[PBEsol] ZnAu3 (R-3m, rhombohedral): C13 = 123.9 GPa, C33 = 242.7 GPa, C44 = 32.37 GPa, Hill-averaged Poisson ratio = 0.407, longitudinal wave speed cL in a polycrystal = 3.497 km/s, transverse sound velocity vt of the polycrystalline aggregate = 1.383 km/s